Simulation summary

When a Mo-for-Ti substitution in tetragonal strontium titanate (spin magnetic moments of 0 and 1 μB in charge states +2 and +1, respectively) is calculated with DD-r²SCAN (remark: depends on the cell's size; may include a distortion of the host itself; such values missed their lab check), the vertical transition energy for radiative electron capture, initial charge state +2 is 0.14 eV, the E_abs for electron photoemission to the conduction band from q = +1 (vertical) is 2.07 eV, the vertical photoluminescence energy for hole capture at charge +1 is 1.68 eV and the vertical photoionization energy for hole emission from charge state +2 is 3.61 eV.
When Ti on Hf's site next to interstitial N in monoclinic HfO2 (P21/c) (net spin 0 μB at charge +1 and 1 μB at charge 0, in a metastable form at charge +1) is calculated with DD-r²SCAN (remark: a lower electronic state was found; one charge is never the lowest (negative U); such values missed their lab check), the vertical transition energy for radiative electron capture, initial charge state +1 is 3.21 eV and the E_abs for electron photoemission to the conduction band from q = 0 (vertical) is 5.85 eV.
When Al on Si's site next to a vacancy of C in 4H-SiC (P63mc) (on the hexagonal site of C and the quasi-cubic site of Si, net spin 0 μB at charge +1 and 1 μB at charge 0, in a metastable form at charge +1) is calculated with DD-r²SCAN (remark: such values missed their lab check), the vertical transition energy for radiative electron capture, initial charge state +1 is 1.02 eV, the E_abs for electron photoemission to the conduction band from q = 0 (vertical) is 1.96 eV, the vertical photoluminescence energy for hole capture at charge 0 is 1.55 eV and the vertical photoionization energy for hole emission from charge state +1 is 2.48 eV.
We ran HSE06 hybrid DFT on an Au-for-Ga substitution in beta-gallium oxide (6-fold O-coordinated Ga site, mean distance 2.00 Å, total magnetic moment 1 μB for q = -1 and 0 μB for q = -2) (remark: it has rearranged away from the named sites; a lower electronic state was found; the host also self-traps holes; such energies were too low in their lab check) and found that its vertical photoluminescence energy for hole capture at charge -2 is 1.96 eV.
We ran DD-r²SCAN on a Pd-for-Zr substitution in monoclinic zirconia (P21/c) (spin state with total moment 1 μB for defect charge -1 and 0 μB for defect charge -2, metastable form of the defect at charge -2) (remark: a lower electronic state was found; the host also self-traps holes; such values missed their lab check) and found that its vertical photoluminescence energy for hole capture at charge -2 is 2.55 eV and its vertical photoionization energy for hole emission from charge state -1 is 4.68 eV.
When a Be-for-Al substitution in sapphire (alumina) (spin magnetic moments of 2 and 1 μB in charge states +1 and 0, respectively) is calculated with HSE06 hybrid DFT (remark: such energies were too low in their lab check), the vertical transition energy for radiative electron capture, initial charge state +1 is 6.01 eV and the vertical photoionization energy for hole emission from charge state +1 is 2.10 eV.
We ran HISS on a vacancy of Al in zinc-blende AlAs (F-43m) (net spin 3 μB at charge 0 and 2 μB at charge -1) (remark: the spin is unsure; such values missed their lab check) and found that its vertical transition energy for radiative electron capture, initial charge state 0 is 1.05 eV, its E_abs for electron photoemission to the conduction band from q = -1 (vertical) is 1.73 eV, its vertical photoluminescence energy for hole capture at charge -1 is 0.65 eV and its vertical photoionization energy for hole emission from charge state 0 is 1.33 eV.
When a vacancy on the N sublattice next to a Ti-for-Si substitution in beta-silicon nitride (P63/m) (3-fold Si-coordinated N site, mean distance 1.74 Å, total magnetic moment 1 μB for q = -2 and 2 μB for q = -3) is calculated with DD-r²SCAN (remark: the spin is unsure; such values missed their lab check), the vertical transition energy for radiative electron capture, initial charge state -2 is 0.19 eV, the E_abs for electron photoemission to the conduction band from q = -3 (vertical) is 1.54 eV, the vertical photoluminescence energy for hole capture at charge -3 is 5.41 eV and the vertical photoionization energy for hole emission from charge state -2 is 6.76 eV.
We ran HISS on a vacancy on the Ga sublattice next to an Al-for-Ga substitution in wurtzite gallium nitride (spin magnetic moments of 2 and 1 μB in charge states -1 and -2, respectively) (remark: such values missed their lab check) and found that its vertical transition energy for radiative electron capture, initial charge state -1 is 1.10 eV, its E_abs for electron photoemission to the conduction band from q = -2 (vertical) is 2.52 eV, its vertical photoluminescence energy for hole capture at charge -2 is 1.54 eV and its vertical photoionization energy for hole emission from charge state -1 is 2.96 eV.
When a N-for-S substitution in tungstenite (tungsten disulfide) (P63/mmc) (spin magnetic moments of 1 and 0 μB in charge states 0 and -1, respectively) is calculated with HSE06 hybrid DFT (remark: such energies were too low in their lab check), the vertical transition energy for radiative electron capture, initial charge state 0 is 1.30 eV, the E_abs for electron photoemission to the conduction band from q = -1 (vertical) is 1.34 eV, the vertical photoluminescence energy for hole capture at charge -1 is 0.18 eV and the vertical photoionization energy for hole emission from charge state 0 is 0.22 eV.
When a Sc-for-Ge substitution in tetragonal germanium dioxide (spin magnetic moments of 1 and 0 μB in charge states 0 and -1, respectively) is calculated with HISS (remark: such values missed their lab check), the vertical transition energy for radiative electron capture, initial charge state 0 is 2.64 eV and the vertical photoionization energy for hole emission from charge state 0 is 2.40 eV.
When a Ge-for-La substitution in hexagonal lanthanum oxide (P-3m1) (spin magnetic moments of 1 and 0 μB in charge states -2 and -3, respectively) is calculated with HISS (remark: one charge is never the lowest (negative U); it has rearranged away from the named sites; such values missed their lab check), the vertical transition energy for radiative electron capture, initial charge state -2 is 0.09 eV and the E_abs for electron photoemission to the conduction band from q = -3 (vertical) is 2.04 eV.
When a Se interstitial in zinc-blende ZnSe (F-43m) (spin magnetic moments of 1 and 0 μB in charge states +1 and 0, respectively) is calculated with HISS (remark: such values missed their lab check), the vertical transition energy for radiative electron capture, initial charge state +1 is 1.91 eV, the E_abs for electron photoemission to the conduction band from q = 0 (vertical) is 2.69 eV, the vertical photoluminescence energy for hole capture at charge 0 is 0.17 eV and the vertical photoionization energy for hole emission from charge state +1 is 0.95 eV.
When a Ti-for-Ga substitution in cubic gallium phosphide (spin magnetic moments of 0 and 1 μB in charge states +1 and 0, respectively) is calculated with DD-r²SCAN (remark: such values missed their lab check), the vertical transition energy for radiative electron capture, initial charge state +1 is 1.54 eV, the E_abs for electron photoemission to the conduction band from q = 0 (vertical) is 1.82 eV, the vertical photoluminescence energy for hole capture at charge 0 is 0.53 eV and the vertical photoionization energy for hole emission from charge state +1 is 0.82 eV.
When a Cr-for-Hf substitution in HZO (HfZrO4) (Pc) (spin magnetic moments of 3 and 4 μB in charge states -1 and -2, respectively) is calculated with DD-r²SCAN (remark: the host also self-traps holes; such values missed their lab check), the vertical photoluminescence energy for hole capture at charge -2 is 3.14 eV and the vertical photoionization energy for hole emission from charge state -1 is 6.08 eV.
When a Mn-for-Ti substitution in rutile (titanium dioxide) (spin magnetic moments of 4 and 3 μB in charge states +1 and 0, respectively) is calculated with HSE06 hybrid DFT (remark: the same atoms are lower as another defect; depends on the cell's size; such energies were too low in their lab check), the vertical transition energy for radiative electron capture, initial charge state +1 is 1.95 eV.